DFT results

Q: What does CAM-B3LYP give for RuGa2 (Fddd) (+1.5% (001) biaxial strain)?
A: The calculated band gap is 2.84 eV.
Experimentally, unstrained RuGa2 (Fddd) has an optical gap of 0.85 eV (300 K, direct).